Simulation summary

crystal, system, functional, remark, energy relative to the P3m1 structure [meV/atom]
2H-CSi, started as wurtzite, SCAN, doubtful: it includes the strain energy of another functional's geometry, 3.18